Computed values

amorphous HfO2 with 6.7 OH per nm², surface Hf atom (bonded to 6 O, and to N of the adsorbate; 1.5 Å below the adsorbate-free surface's top heavy atom) beside the adsorbed product of the step O-H* + Ta(NMe2)5 → O-Ta(NMe2)4* + HNMe2, coverage 0.84 per nm²
functional: HSE06 ΔSCF on r2SCAN+rVV10 geometries
remark: its lab check passed, but had no case like this; one small patch, and a learned potential made the glass; its calibration, in a metal, may not carry over; the product may have lower forms; less sure for a transition metal in a compound
Hf 4f7/2 BE (vs. E_vac of the adsorbate-free surface, one-point calibration to experiment): 21.06 eV